Computed values

Within DD-PBE0 on HSE06 geometries, Si-site Y in 4H-SiC (space group P6<sub>3</sub>mc, no. 186) (4H polytype, charge 0, spin 1/2, on the quasi-cubic site of Si, about Cs symmetry, nucleus: Si with 4 C at 1.86 to 1.91 Å, 1.88 Å from the atom with the most spin, mean of 3 alike) (remark: the isotropic part lacks core polarization) is found to have a ²⁹Si isotropic hyperfine coupling constant of 21.6 MHz and a silicon-29 dipolar hyperfine coupling constant (A∥ − A<sub>iso</sub>)/2 of 0.46 MHz.
A Co substitutional in c-Si (charge -2, spin 3/2, about Td symmetry, nucleus: Si with 4 Si at 2.36 Å, 5.44 Å from the atom with the most spin, mean of 6 alike) was studied in r²SCAN on HSE06 geometries (remark: sensitive to the k-mesh; the isotropic part lacks core polarization), where its ²⁹Si isotropic hyperfine coupling constant equals -0.45 MHz and its silicon-29 dipolar hyperfine coupling constant (A∥ − A<sub>iso</sub>)/2 equals -0.07 MHz.
Within r²SCAN on HSE06 geometries, Si-site Y in alpha-quartz SiO<sub>2</sub> (space group P3<sub>2</sub>21, no. 154) (charge 0, spin 1/2, about C1 symmetry, nucleus: Si with 4 O at 1.60 to 1.61 Å, 3.53 Å from the atom with the most spin) (remark: the isotropic part lacks core polarization) is found to have a ²⁹Si isotropic hyperfine coupling constant of 2.25 MHz and a silicon-29 dipolar hyperfine coupling constant (A∥ − A<sub>iso</sub>)/2 of -0.44 MHz.
Within PBEsol on HSE06 geometries, Si-site Al adjacent to N-site C in β-Si<sub>3</sub>N<sub>4</sub> (charge +1, spin 1/2, on the N site with 3 Si at a mean 1.73 Å, about C1 symmetry, nucleus: Si with 4 N at 1.70 to 1.90 Å, 2.72 Å from the atom with the most spin) (remark: the isotropic part lacks core polarization) is found to have a ²⁹Si isotropic hyperfine coupling constant of -14.9 MHz and a silicon-29 dipolar hyperfine coupling constant (A∥ − A<sub>iso</sub>)/2 of -1.92 MHz.